DFT results

IrPTe [Pca2₁, No. 29], temperature: 300 | r2SCAN meta-GGA | lattice contribution to the thermal conductivity at room temperature, maximized over direction (Boltzmann equation, r2SCAN functional): 33.90 W/(m K) | average LTC at room temperature excluding isotope scattering, from r2SCAN Boltzmann transport calculations: 34.45 W/(m K) | four-phonon scattering rate of heat-carrying phonons normalized to their total rate at room temperature (Boltzmann equation, r2SCAN functional): 5.3 % | Λ50 at room temperature (phonon BTE, r2SCAN): 134.1 nm | lattice thermal conductivity along the a axis at room temperature from the Boltzmann transport equation with r2SCAN: 32.17 W/(m K) | lattice thermal cond. κ_latt ∥ b (T = 300 K, r2SCAN, Boltzmann eq.): 27.91 W/(m K)
CoAlO₃ [R3̄, No. 148], temperature: 300 | r2SCAN meta-GGA | lattice contribution to the thermal conductivity at room temperature, maximized over direction (Boltzmann equation, r2SCAN functional): 43.28 W/(m K) | average LTC at room temperature excluding isotope scattering, from r2SCAN Boltzmann transport calculations: 42.76 W/(m K) | four-phonon scattering rate of heat-carrying phonons normalized to their total rate at room temperature (Boltzmann equation, r2SCAN functional): 1.7 % | Λ50 at room temperature (phonon BTE, r2SCAN): 81.3 nm | lattice thermal conductivity along the a axis at room temperature from the Boltzmann transport equation with r2SCAN: 43.28 W/(m K) | lattice thermal cond. κ_latt ∥ b (T = 300 K, r2SCAN, Boltzmann eq.): 43.28 W/(m K)
SmYbHf2Si8C3N11 [P1], temperature: 300 | r2SCAN meta-GGA | lattice contribution to the thermal conductivity at room temperature, maximized over direction (Boltzmann equation, r2SCAN functional): 2.41 W/(m K) | average LTC at room temperature excluding isotope scattering, from r2SCAN Boltzmann transport calculations: 2.19 W/(m K) | four-phonon scattering rate of heat-carrying phonons normalized to their total rate at room temperature (Boltzmann equation, r2SCAN functional): 8.7 % | Λ50 at room temperature (phonon BTE, r2SCAN): 2.7 nm | lattice thermal conductivity along the a axis at room temperature from the Boltzmann transport equation with r2SCAN: 2.40 W/(m K) | lattice thermal cond. κ_latt ∥ b (T = 300 K, r2SCAN, Boltzmann eq.): 2.29 W/(m K)
Cu2AlBSe4 [I-4] | r2SCAN meta-GGA | lattice contribution to the thermal conductivity at room temperature, maximized over direction (Boltzmann equation, r2SCAN functional): 5.37 W/(m K)
PbSb2O6-type CaSb₂O₆ [P3̄1m, No. 162], temperature: 300 | r2SCAN meta-GGA | lattice contribution to the thermal conductivity at room temperature, maximized over direction (Boltzmann equation, r2SCAN functional): 16.66 W/(m K) | average LTC at room temperature excluding isotope scattering, from r2SCAN Boltzmann transport calculations: 13.31 W/(m K) | four-phonon scattering rate of heat-carrying phonons normalized to their total rate at room temperature (Boltzmann equation, r2SCAN functional): 4.0 % | Λ50 at room temperature (phonon BTE, r2SCAN): 44.8 nm | lattice thermal conductivity along the a axis at room temperature from the Boltzmann transport equation with r2SCAN: 16.66 W/(m K) | lattice thermal cond. κ_latt ∥ b (T = 300 K, r2SCAN, Boltzmann eq.): 16.66 W/(m K)
YCuTe2 [P3m1], temperature: 300 | r2SCAN meta-GGA | lattice contribution to the thermal conductivity at room temperature, maximized over direction (Boltzmann equation, r2SCAN functional): 4.25 W/(m K) | average LTC at room temperature excluding isotope scattering, from r2SCAN Boltzmann transport calculations: 3.90 W/(m K) | four-phonon scattering rate of heat-carrying phonons normalized to their total rate at room temperature (Boltzmann equation, r2SCAN functional): 11.2 % | Λ50 at room temperature (phonon BTE, r2SCAN): 56.5 nm | lattice thermal conductivity along the a axis at room temperature from the Boltzmann transport equation with r2SCAN: 4.25 W/(m K) | lattice thermal cond. κ_latt ∥ b (T = 300 K, r2SCAN, Boltzmann eq.): 4.25 W/(m K)
ZnCo₂O₄ [P2/m, No. 10] | r2SCAN meta-GGA | lattice contribution to the thermal conductivity at room temperature, maximized over direction (Boltzmann equation, r2SCAN functional): 16.41 W/(m K) | r2SCAN-calculated κph/CLTE at room temperature: 1.03 MW/m
TiGeO₄ [Cmmm, No. 65], temperature: 300 | r2SCAN meta-GGA | lattice contribution to the thermal conductivity at room temperature, maximized over direction (Boltzmann equation, r2SCAN functional): 28.32 W/(m K) | average LTC at room temperature excluding isotope scattering, from r2SCAN Boltzmann transport calculations: 19.36 W/(m K) | four-phonon scattering rate of heat-carrying phonons normalized to their total rate at room temperature (Boltzmann equation, r2SCAN functional): 6.0 % | Λ50 at room temperature (phonon BTE, r2SCAN): 24.9 nm | lattice thermal conductivity along the a axis at room temperature from the Boltzmann transport equation with r2SCAN: 16.18 W/(m K) | lattice thermal cond. κ_latt ∥ b (T = 300 K, r2SCAN, Boltzmann eq.): 12.70 W/(m K)